Simulation summary

Ba2CN2Cl2 (C2/m) | DD-r2SCANH | calculated energy band gap: 6.6 eV
Fe2NiB (I-4), +4.5% uniaxial strain along [100], other dimensions held | hybrid DFT (HSE06) | calculated energy band gap: 0.0 eV
Fe6GaGe (P-6m2) | EV93 | calculated energy band gap: 0.0 eV
Cd3Zn (Fm-3m) | rMGGAC | calculated energy band gap: 0.0 eV